* wurtzite-type Al0.75Sc0.25N doped with hafnium on 8.33% of the cation sites and carbon on 8.33% of the anion sites, stress-free, one quasi-random Al32Sc12Hf4C4N44 cell: r²SCAN+rVV10 density (ρ) 4.141 g/cm^3, effective polar phonon frequency perpendicular to c 610 cm^-1, effective polar phonon frequency parallel to c 454 cm^-1
* P42/nmc tetragonal modification of HfO2, clamped to the polar phase's (101) plane at -2% biaxial strain, in its own lowest orientation: r²SCAN+rVV10 cell volume per cation 32.41 Å^3, mean in-plane stress (tensile positive) -7.7 GPa
* the reaction H2* → 2 H* on Ru(0001) precovered with 2.0 CH2CHCHCH2 per nm², 1.02 nm² cell: RPBE//rev-vdW-DF2 (remark: not checked against measurements; an adsorbed state may be short-lived) reaction energy relative to isolated adsorbed species, without coadsorbate interactions -0.68 eV
* Ru(tmm)(CO)3 adsorbed on Al-terminated RuAl(100) precovered with 14.9 Al per nm², 1.61 nm² cell, tmm: trimethylenemethane: r²SCAN+rVV10//rev-vdW-DF2 (remark: the same calculation in rev-vdW-DF2 missed its lab check on clean surfaces; the surface itself rearranges; an adsorbed state may be short-lived; the layer is metastable) chemisorption or physisorption energy (negative if bound) -2.02 eV
* Ru atom inserted into amorphous La2O3, charge 0, mean over cells' lowest sites: r²SCAN (remark: a learned potential made the glass) electrons lost by Ru according to Bader charge analysis 0.05 e, net spin magnetization 1.3 μB
* Sb-doped Si3Ge (P-4m2, 1.5×10²¹ cm⁻³, 4.17% of Si sites substituted), ordered alloy, periodic array of neutral dopants, site beside 2 Si and 2 Ge, at the undoped r2SCAN lattice, site symmetry mm2, no spin-orbit coupling: r²SCAN (remark: not checked against measurements; another form is close in energy, and other methods may prefer it; the sampled k-points may miss some valleys) EF − E_CBM 0.516 eV
* wurtzite Al0.75Sc0.25N with La on 8.33% of the cation sites, (0001) film at +2% biaxial strain, one quasi-random Al32Sc12La4N48 cell, single domain: r²SCAN+rVV10 (remark: not checked against measurements) elastic stiffness C11 252 GPa, elastic stiffness C12 124 GPa, elastic stiffness C13 117 GPa, elastic stiffness C33 200 GPa, elastic stiffness C44 93 GPa
* gas-phase reaction Ti(MeCp)(NMe2)3 → Ti(MeCp)H(NMe2)2 + MeN=CH2: transition-state theory on ωB97M-V//PBE0-D3(BJ) (remark: not checked against measurements) log10 of the first-order rate coefficient at the high-pressure limit, in s⁻¹, at 200 °C -11.2, log10 of the first-order rate coefficient at the high-pressure limit, in s⁻¹, at 300 °C -7.1, log10 of the first-order rate coefficient at the high-pressure limit, in s⁻¹, at 400 °C -4.1
* Si-O bond-breaking step in wet etching of low-k SiCOH (modeled by the Si(CH3)(OH)2-OSi(OH)3 cluster) by aqueous OH⁻, 3 further explicit waters, etchant at 1 mol/L, associative path: ωB97M-V/C-PCM//B3LYP-D4 (remark: this method missed its lab check) ΔG of the reactant complex vs. separated reactants (25 °C) -25.9 kJ/mol, relative Gibbs energy of TS1 (Si-O bond forming and H transfer, 25 °C, separated reactants taken as zero) 35.5 kJ/mol, relative Gibbs energy of the intermediate adduct (25 °C, separated reactants taken as zero) 13.6 kJ/mol, ΔG of TS2 vs. separated reactants (Si–O cleavage, 25 °C) 33.5 kJ/mol, product-complex free energy at 25 °C, referenced to the free reactants -12.0 kJ/mol
* β-Si3N4(0001) with 6.0 NH2 and 6.0 NH per nm², etch step (*N)2(*NH)Si(OH) + HCOOH(g) → (*N)(*NH)Si(OCHO)(OH) + *NH (HCOOH breaking the Si-N back bond (to *N)), 1.50 nm² cell: RPBE//r²SCAN+rVV10 (remark: not checked against measurements) reactant adsorption energy (negative if bound) -0.13 eV, reaction energy ΔEr (product relative to isolated reactants) 2.13 eV, relative energy of the product at the best site found (separated reactants as zero) 0.92 eV
* SiO2 (amorphous, dried, strained and exposed Si, free OH: 1.4/nm²), intact adsorbed SiH3(NiPr2), coverage 0.69 per nm²: r²SCAN on r²SCAN+rVV10 geometries (remark: one small patch, and a learned potential made the glass; the surface is metastable, as it has a lower form; at best metastable, as a reacted form is lower) change in vacuum level on adsorption (after minus before) -0.96 eV
* interstitial H near the interface of amorphous HfO2 on amorphous InGaZn4O7, 3.4 Å into the amorphous InGaZn4O7 from interface 1, bonded to 1 O at charge +1, bonded to 2 Zn at charge -1, Fermi level at the VBM of amorphous InGaZn4O7, against H2 molecules: HISS (remark: one site in one model; not checked against measurements) formation energy, charge state +1 -3.58 eV, formation energy, charge state -1 4.46 eV
* gaseous Zr(NH2NH)F3: ωB97X-D3(BJ) dipole moment 4.99 D
* adsorbed TaBr5 on hydroxylated alpha-Al2O3(0001), 15.3 bridging OH/nm², coverage 0.73 per nm², intact: r²SCAN+rVV10 (remark: at best metastable, as a reacted form is lower in r2SCAN+rVV10; a bond of the surface opens) shortest bond from adsorbate Ta to surface O 2.02 Å, length of the shortest O-H···Br H-bond, measured from the surface H atom to the acceptor 2.23 Å, maximum change in Br–Ta bond length upon adsorption 0.139 Å
* gas-phase dissociative electron attachment e⁻ + Te(OH)(OMe) → Te(OH) + OCH3⁻: ωB97M-V//ωB97X-D3(BJ) (remark: not checked against measurements) thermochemical threshold Eth(0 K) 0.82 eV
* reaction of adsorbed NiCl with adsorbed H to give adsorbed Ni and adsorbed HCl on the Ni/Si-terminated (111) surface of NiSi: optB88-vdW//rev-vdW-DF2 (remark: this method puts whole depositions too far uphill) reaction energy relative to isolated adsorbed species, without coadsorbate interactions 1.73 eV
* GeO2 film on the Ge(111) substrate, model's 2 Ge atoms bonded to three O and one Ge in the Ge in a stack: PBEsol on HSE06 geometries (remark: atoms' shifts narrowly missed their lab check; one small model of the interface) mean initial-state Ge 2p binding energy shift relative to the average in the Ge interior 0.12 eV, min ΔEB(Ge 2p, initial state) relative to the Ge interior mean 0.11 eV, initial-state Ge 2p binding energy shift (maximum value, zero at the mean line inside the Ge) 0.12 eV
* CH3Cl adsorbed on the Ni (111) facet: detailed balance with unit sticking on r²SCAN+rVV10//rev-vdW-DF2 (remark: the same calculation in rev-vdW-DF2 missed its lab check on binding energies) log₁₀ of the desorption rate coefficient in s⁻¹ at 200 °C 9.2, log₁₀ of the desorption rate coefficient in s⁻¹ at 300 °C 10.1, log₁₀ of the desorption rate coefficient in s⁻¹ at 400 °C 10.7
* gaseous BiPh, name: phenylbismuth: binary-encounter-Bethe (BEB) theory on Hartree-Fock orbitals with an ωB97M-V threshold (remark: not checked against measurements) total electron-impact ionization cross section at 8 eV 0.160 Å², total electron-impact ionization cross section at 10 eV 0.972 Å², total electron-impact ionization cross section at 12 eV 2.54 Å², total electron-impact ionization cross section at 15 eV 4.76 Å², total electron-impact ionization cross section at 20 eV 8.36 Å², total electron-impact ionization cross section at 30 eV 13.3 Å²
* W(NtBu)2(NMe2)2 adsorbed on Si(111), with one CH3 on each top Si atom, coverage 0.65 per nm², intact: r²SCAN+rVV10 (remark: not checked against measurements) E_slab+ads − E_slab − E_ads,free -0.64 eV
* amorphous Si2N2O surface bearing 1.7 NH2 groups, 3.4 OH groups and 3.4 NH groups per square nanometer, etch step (*NH)2(*O)Si(OH) + HCl(g) → (*NH)(*O)SiCl(OH) + *NH2 (HCl breaking the Si-N back bond), at the Si that starts bonded to O at 1.62, O at 1.66, N at 1.70 and N at 1.73 Å, whose 1.73 Å bond breaks, 1.18 nm² cell: r²SCAN+rVV10 (remark: one patch of a glass that a learned potential made; one site of one small amorphous model; the saddle covers only a later part of the step; the surface is metastable, as it has a lower form) Si-Cl distance at the transition state (a bond that the reaction forms) 2.44 Å, N-H distance at the transition state (a bond that the reaction forms) 1.03 Å, chlorine–hydrogen separation in the transition state for the bond that breaks 2.38 Å, silicon–nitrogen separation in the transition state for the bond that breaks 1.98 Å
* gaseous CHF2Br, name: bromodifluoromethane: CCSD(T)//ωB97X-D3(BJ) (remark: not checked against measurements) adiabatic electron affinity (anion is a weakly bound complex of fragments) 0.83 eV
* tetragonal BaTiO3(001) thin film (space group P4mm) with silver (001) top and bottom electrodes shorted together, 16 cation planes thick, ending in TiO2 below and BaO above, fcc Ag strained to fit the film, abrupt single-domain model, polarized toward the top interface: PBEsol on r²SCAN+rVV10 geometries (remark: the same calculation in HSE06 missed its lab check; carriers spilled into the film in r2SCAN+rVV10, so barriers and fields reflect a pinned band edge, not the interface) Φn (P pointing away from the interface) -0.11 eV, electron barrier Φe at the interface with positive bound polarization charge -0.11 eV, hole injection barrier at the electrode from which the polarization points away 1.94 eV, depth of the valence-band maximum below the electrode Fermi level (P toward the interface) 1.93 eV
* single Hf adatom on a free-standing pristine InSe monolayer: RPBE on r²SCAN+rVV10 geometries (remark: not checked against measurements; the atom pulls one of the sheet's from its place) cross-layer diffusion barrier starting at the landing site 1.34 eV